Simulation summary

With rev-vdW-DF2, we obtain for Ta(CH$_3$)$_3$(NH$_2$)Cl$_2$_ad + H_ad → Ta(CH$_3$)$_2$(NH$_2$)Cl$_2$_ad + CH$_4$_ad on TaN(10$\bar{1}$1) (ε phase, N-terminated) (remark: this method missed its lab check; a bond is so stretched that an adsorbate may be little more than its pieces; a pose with a barely broken bond is lower; the barrier may be far too high, as the path may not begin at the reactant's lowest pose; the path may not begin at the reactant's pose; no saddle, as the path falls straight to the products) an energy of the proposed path's top above the separately adsorbed reactants of 1.29 eV.
With optB88-vdW//rev-vdW-DF2, we obtain for the surface reaction HCOOH* + Cl* ⟶ HCOO* + HCl* on the Rh(100) slab (remark: the same calculation in rev-vdW-DF2 missed its lab check; freeing the products takes more than this barrier; probably too high; no saddle, and the path may rise further; a reactant or product has no intact minimum) an energy of the proposed path's top above the separately adsorbed reactants of 0.94 eV.
With RPBE//rev-vdW-DF2, we obtain for the reaction Ni(CH2CHCH2)(Cp)* + H* → Ni(Cp)* + CH3CHCH2* on Al-terminated NiAl(100) (remark: no saddle was found on the path) an energy of the proposed path's top above the separately adsorbed reactants of 0.85 eV.